First-principles data

[GGA-PBEsol] hexagonal Sc6NiGa2 [P-62m, No. 189], neutral vacant Ga site, 27-site supercell, all Δμ = 0 relative to the elemental phases: defect formation enthalpy ΔHf = 2.6 eV
[OFR2] monoclinic Pd3AgZn [C2/m, No. 12], neutral C in an interstitial position, 30-site supercell, all Δμ = 0 relative to the elemental phases (remark: doubtful: it includes the strain energy of another functional's geometry): defect formation enthalpy ΔHf = 1.5 eV
[r2SCAN+SOC] Pd8AgZn2 [C2/m]: density of states N(E) averaged over approximately EF ± 0.4 eV = 0.732 states/eV per atom
[GGA-PBEsol] trigonal Mg2CdZnS4 [P3m1, No. 156], Al replacing Cd (site 2 of 2), 1 of 6 replaced: theoretical widest gap in the density of states around EF = 1.511 eV, theoretical gap between the highest occupied and lowest unoccupied levels = 0.000 eV
[OFR2] tetragonal Pt2PdZn4 [I4/mmm, No. 139], neutral Zn on the Pt site, 28-atom simulation cell: density of states N(E) averaged over approximately EF ± 0.4 eV = 0.293 states/eV per atom
[GFN1-xTB (tight binding)] tetragonal Ti4O5 [I4/m, No. 87], S replacing O (5-fold site), 1 of 20 replaced: density of states N(E) averaged over approximately EF ± 0.4 eV = 1.959 states/eV per atom
[N12] triclinic In2Al8As5Sb5 [P1, No. 1], Sn replacing In (next to 3 As and 1 Sb), 1 of 4 replaced: theoretical widest gap in the density of states around EF = 0.517 eV, theoretical gap between the highest occupied and lowest unoccupied levels = 0.000 eV
[MACE-MPA-0 (machine-learned potential)] monoclinic Y2Cu2Ga [C2/c, No. 15]: average volume per atom = 20 A^3/atom
[r²SCAN] cubic Cu3AsS4 [P-43m, No. 215]: density of states N(E) averaged over approximately EF ± 0.4 eV = 0.354 states/eV per atom
[MS0] KPrS2 [R-3m], (11-20) surface, 4.1 Å film: highest spin moment of any atom = 1.923 μ_B
[GGA-PBEsol] tetragonal SrAu5Zn [I-4m2, No. 119], (100) facet, 3.6 Å thin film: theoretical electronic band gap = 0.0 eV
[r²SCAN] orthorhombic RbKPtTe2 [Imm2, No. 44], (100) facet, 10.0 Å thin film (remark: doubtful): workfunction = 3.5 eV
[evGW0@r2SCAN] Zr3PbO8 [I-42m]: theoretical widest gap in the density of states around EF = 3.662 eV, theoretical gap between the highest occupied and lowest unoccupied levels = 3.662 eV
[HSE] trigonal NaCrSe2 [P-3m1, No. 164], Co replacing Cr, 1 of 9 replaced: theoretical widest gap in the density of states around EF = 1.327 eV, theoretical gap between the highest occupied and lowest unoccupied levels = 1.327 eV, total magnetic moment per cell = 24 μ_B, highest spin moment of any atom = 3.154 μ_B
[TM] L12 NbRu3, Cd replacing Nb, 1 of 8 replaced: density of states N(E) averaged over approximately EF ± 0.4 eV = 1.168 states/eV per atom
[DFT-LDA] monoclinic Sr2Zr3O8 [C2/m, No. 12], (110) facet, 16.9 Å thin film: E_vac − E_VBM = 5.6 eV